Fe3Co2Ni7 (space group #5) ((001) biaxial strain, ε = -2%) was studied in DFT-LDA, where its net magnetic moment equals 1.30 μB/atom.
Within GGA-PBEsol, YMnFeSi2 (space group F222) (F222 order) is found to have a net magnetic moment of 0.50 μB/atom.
Within GGA-PBEsol, V4CrCo3 (space group #123) ((001) biaxial strain, ε = -2%) is found to have a net magnetic moment of 0.55 μB/atom.
CsYMnCl6 (space group #162) was studied in BEEF-vdW, where its net magnetic moment equals 0.56 μB/atom.
Within DFT-LDA, Fe3IrSi4 (space group #146) is found to have a net magnetic moment of 0.13 μB/atom.
Within r²SCAN, Al2Co5Ni (space group I4/mmm) (on the lattice of Fe2Co5Ni) is found to have a net magnetic moment of 0.92 μB/atom.
Within HSE03, Fe2AgMg3 (space group P4/mmm) is found to have a net magnetic moment of 0.98 μB/atom.
Within r²SCAN, Fe2CoNiGe8 (space group #71) ((010) biaxial strain, ε = -0.8%) is found to have a net magnetic moment of 0.12 μB/atom.
Within LDA (VWN), FeCoGa (space group #194) is found to have a net magnetic moment of 1.02 μB/atom.
Within HSE, Hf3Cr2C4N (space group #160) is found to have a net magnetic moment of 0.48 μB/atom.
Within PBEsol+SOC, MnHg3Se4 (space group #215) (ferromagnetic) is found to have a net magnetic moment of 0.62 μB/atom.
Fe4Al (space group I4/m) was studied in AM05, where its net magnetic moment equals 1.68 μB/atom.
MoCo4Ni3 (space group #139) (under 6 GPa pressure) was studied in r²SCAN, where its net magnetic moment equals 0.87 μB/atom.
Ta4TiCrFe2 (space group #123) was studied in DFT-LDA, where its net magnetic moment equals 0.04 μB/atom.
FeCo2Ni (space group #123) was studied in GGA-PBEsol, where its net magnetic moment equals 1.60 μB/atom.
Within LDA+SOC, VSe (space group #194) ((10-10) biaxial strain, ε = +1.2%) (remark: not the ground state) is found to have a net magnetic moment of 1.18 μB/atom.
Within GGA-PBEsol, Sc2IrCo (space group P4/mmm) is found to have a net magnetic moment of 0.06 μB/atom.
Within PBE+U, EuMn4B4 (space group P42/n) is found to have a net magnetic moment of 0.16 μB/atom.
Within AM05, Fe3IrN (space group #221) is found to have a net magnetic moment of 1.39 μB/atom.
CoPt3Ni4 (space group #44) was studied in LDA (VWN), where its net magnetic moment equals 0.68 μB/atom.
Within rev-vdW-DF2, FeTeCl7 (space group #1) (under 2 GPa pressure) is found to have a net magnetic moment of 0.56 μB/atom.
Fe2Ag3Ge (space group #194) was studied in GGA-PBEsol, where its net magnetic moment equals 0.99 μB/atom.
CoZr4N5 (space group I4/m) (spins alternating (101) planes) was studied in r²SCAN, where its net magnetic moment equals 0.00 μB/atom.
Within GGA-PBEsol, NbCr2MnO8 (space group #8) is found to have a net magnetic moment of 0.67 μB/atom.